First-principles data

At the r2SCAN with semicore states level, an O atom (bonded to 3 In and 1 Zn at 2.02 to 2.34 Å) in a-InGaZnO4 (quenched sample no. 5, free of defects) (remark: such values missed their lab check; a learned potential made the glass) shows a quadrupole coupling C_Q of ¹⁷O of 2.12 MHz.